First-principles data

Na₂SnPbI₆ (P4/m, no. 83) by PET-OMAD-S (machine-learned potential) => enthalpy of formation -0.87 eV per atom